Computed values

[PBEsol] KBiS2 [Cmmm], P2/m order with 67% unlike pairs: energy difference ΔE with respect to the R-3m ordered configuration = 249.7 meV per atom
[r2SCAN] AuAg [Fd-3m] (remark: doubtful: it includes the strain energy of another functional's geometry): energy difference ΔE with respect to the R-3m ordered configuration = 0.102 meV per atom
[LAK] rhombohedral SrBaO2 [R-3m], P2/m order (remark: doubtful: it includes the strain energy of another functional's geometry): energy difference ΔE with respect to the R-3m ordered configuration = -0.033 meV per atom
[r2SCAN] AgIn [Imma] (remark: doubtful): energy difference ΔE with respect to the R-3m ordered configuration = -5.705 meV per atom
[PBEsol] cubic AlMg [Fd-3m] (remark: doubtful): energy difference ΔE with respect to the R-3m ordered configuration = -0.438 meV per atom
[PBEsol] LiGaO2 [Fd-3m]: energy difference ΔE with respect to the R-3m ordered configuration = 1.608 meV per atom
[PBE] monoclinic Pb2SeTe [C2/m], P2/m order with 50% unlike pairs: energy difference ΔE with respect to the R-3m ordered configuration = -0.001 meV per atom
[PET-OMat-S (machine-learned potential)] L10 PdCo: energy difference ΔE with respect to the R-3m ordered configuration = -26.36 meV per atom
[MACE-MPA-0 (machine-learned potential)] L10 NiCo [P4/mmm]: energy difference ΔE with respect to the R-3m ordered configuration = -5.734 meV per atom
[PBEsol] CaMgS2 [P4/mmm]: energy difference ΔE with respect to the R-3m ordered configuration = 45.05 meV per atom
[PET-OMat-S (machine-learned potential)] tetragonal CuCo [P4/mmm]: energy difference ΔE with respect to the R-3m ordered configuration = 35.84 meV per atom
[PBE] MgZnO2 [Fd-3m] (remark: doubtful: it includes the strain energy of another functional's geometry): energy difference ΔE with respect to the R-3m ordered configuration = 0.149 meV per atom
[PBEsol] cubic FeCo [Fd-3m] (remark: doubtful: it includes the strain energy of another functional's geometry): energy difference ΔE with respect to the R-3m ordered configuration = 0.557 meV per atom
[MS2] tetragonal NbTiC2 [P4/mmm] (remark: doubtful: it includes the strain energy of another functional's geometry): energy difference ΔE with respect to the R-3m ordered configuration = 5.090 meV per atom
[RPBE] cubic TaTiC2 [Fd-3m] (remark: doubtful: it includes the strain energy of another functional's geometry): energy difference ΔE with respect to the R-3m ordered configuration = 0.057 meV per atom
[PET-OMat-S (machine-learned potential)] orthorhombic Nb2CN [Imma]: energy difference ΔE with respect to the R-3m ordered configuration = 16.57 meV per atom
[PBE] cubic AuPd [Fd-3m] (remark: doubtful: it includes the strain energy of another functional's geometry): energy difference ΔE with respect to the R-3m ordered configuration = -1.497 meV per atom
[PET-OMAD-S (machine-learned potential)] orthorhombic WHfC2 [Imma]: energy difference ΔE with respect to the R-3m ordered configuration = 41.59 meV per atom
[PBE] cubic Zr2CN [Fd-3m] (remark: doubtful: it includes the strain energy of another functional's geometry): energy difference ΔE with respect to the R-3m ordered configuration = 0.031 meV per atom
[r2SCAN] tetragonal TaScC2 [P4/mmm] (remark: doubtful: it includes the strain energy of another functional's geometry): energy difference ΔE with respect to the R-3m ordered configuration = 60.71 meV per atom
[SevenNet-0 (machine-learned potential)] CoNiSi4 [P4/mmm]: energy difference ΔE with respect to the R-3m ordered configuration = 0.365 meV per atom